Simulation summary

Within DD-RSH-CAM, substitutional Nb on the Sb site (Nb_Sb) in stibnite antimony trisulfide (space group Pnma) (4c site, 5-fold coordinated by sulfur, average site–S distance 2.70 Å) (remark: a further charge may be stable) is found to have a max. stable charge state q of 2 e.
Within r2SCAN with HSE06 band edges, Pd on Al's site in GaAl7N8 (space group Cm) (an ordered alloy, on the 2a site with 4 N neighbours at a mean 1.90 Å) is found to have a max. stable charge state q of 2 e and a minimum stable charge state of -3 e.
A Pd interstitial (Pd_i) in rhombohedral bismuth selenide was studied in r2SCAN+rVV10 with HSE06 band edges (remark: a lower state may be missing; a further charge may be stable; a charge may not be stable; this method missed its lab check), where its max. stable charge state q equals 2 e.
Pt on Ti's site in Pb2ZrTiO6 (space group R3m) was studied in r2SCAN with HSE06 band edges (remark: a further charge may be stable), where its max. stable charge state q equals 4 e and its minimum stable charge state equals -2 e.
Interstitial K in cubic Sc2O3 (space group Ia-3) was studied in DFT-HSE06 (remark: the carriers may be the host's own; a lower state may be missing; a further charge may be stable; this method missed its lab check), where its max. stable charge state q equals 1 e and its minimum stable charge state equals 0.00 e.
A K interstitial (K_i) in zinc-blende cadmium telluride (space group F-43m) was studied in r2SCAN+rVV10 with HSE06 band edges (remark: a lower state may be missing), where its max. stable charge state q equals 1 e and its minimum stable charge state equals 0.00 e.
Within r2SCAN with HSE06 band edges, Nb on Li's site in ferroelectric LiTaO3 (space group R3c) is found to have a max. stable charge state q of 4 e and a minimum stable charge state of -2 e.
Within r2SCAN+rVV10 with HSE06 band edges, a F interstitial (F_i) in tetragonal ordered AlSb0.5As0.5 (space group P-4m2) (alloy with ordered site occupancies) (remark: a lower state may be missing; a charge may not be stable) is found to have a max. stable charge state q of 1 e.
Au on Al's site in Ga3AlP4 (space group P-43m) (an ordered alloy) was studied in DD-RSH-CAM, where its max. stable charge state q equals 1 e and its minimum stable charge state equals -2 e.
Within DD-RSH-CAM, interstitial Pd in InAl3P4 (space group P-43m) (an ordered alloy) (remark: a lower state may be missing; a further charge may be stable; this method missed its lab check) is found to have a max. stable charge state q of 1 e and a minimum stable charge state of 0.00 e.
Within r2SCAN with HSE06 band edges, a substitutional silver impurity at the cerium site in ceria (CeO2) (remark: a further charge may be stable) is found to have a max. stable charge state q of 4 e and a minimum stable charge state of -3 e.
As on Ga's site in GaAlSb2 (space group P-4m2) (an ordered alloy) was studied in r2SCAN+rVV10 with HSE06 band edges (remark: a charge may not be stable), where its max. stable charge state q equals 2 e.
Be on In's site in InAlP2 (space group P-4m2) was studied in DFT-HSE06 (remark: not checked against measurements), where its max. stable charge state q equals 0.00 e and its minimum stable charge state equals -1 e.
Substitutional Br on the S site (Br_S) in triclinic ordered GeSe0.75S0.25 (space group P-1) (alloy with ordered site occupancies) was studied in DD-RSH-CAM (remark: a further charge may be stable; this method missed its lab check), where its max. stable charge state q equals 1 e and its minimum stable charge state equals 0.00 e.
Within DFT-HSE06, substitutional Ir on the Al site (Ir_Al) in cubic ordered In0.75Al0.25As (space group P-43m) (alloy with ordered site occupancies) (remark: a charge may not be stable) is found to have a max. stable charge state q of 2 e.
Substitutional Pb on the Nb site (Pb_Nb) in B-niobium pentoxide (space group C2/c) was studied in DD-RSH-CAM (remark: this method missed its lab check), where its max. stable charge state q equals 1 e and its minimum stable charge state equals -3 e.
An As interstitial (As_i) in tetragonal ordered Mg0.5Zn0.5Se (space group P-4m2) (alloy with ordered site occupancies) was studied in DFT-HSE06 (remark: a lower state may be missing; the guest may have taken a host atom's site; this method missed its lab check), where its max. stable charge state q equals 3 e.
Within r2SCAN with HSE06 band edges, interstitial Co in cubic Y2O3 (space group Ia-3) (remark: a lower state may be missing; the carriers may be the host's own; a charge may not be stable; a further charge may be stable) is found to have a max. stable charge state q of 4 e.
Within DFT-HSE06, substitutional Sr on the Sb site (Sr_Sb) in orthorhombic antimony selenide (4c site, 6-fold coordinated by selenium, average site–Se distance 2.95 Å) (remark: not checked against measurements) is found to have a max. stable charge state q of 1 e and a minimum stable charge state of -1 e.
Substitutional Bi on the Y site (Bi_Y) in monoclinic Al3N4Y (space group Cm) (alloy with ordered site occupancies) was studied in DFT-HSE06, where its max. stable charge state q equals 2 e.
Within DD-RSH-CAM, substitutional Si on the As site (Si_As) in luzonite Ga0.75Al0.25As (alloy with ordered site occupancies) (remark: this method missed its lab check) is found to have a max. stable charge state q of 0.00 e and a minimum stable charge state of -1 e.
Substitutional Ir on the Ba site (Ir_Ba) in rhombohedral barium titanate (space group R3m) was studied in r2SCAN with HSE06 band edges (remark: a further charge may be stable), where its max. stable charge state q equals 5 e and its minimum stable charge state equals -1 e.
H on P's site in GaAl3P4 (space group P-43m) (an ordered alloy) was studied in r2SCAN with HSE06 band edges, where its max. stable charge state q equals 2 e.
Within DD-RSH-CAM, a Li interstitial (Li_i) in hexagonal indium nitride (remark: a lower state may be missing; this method missed its lab check) is found to have a max. stable charge state q of 1 e and a minimum stable charge state of 0.00 e.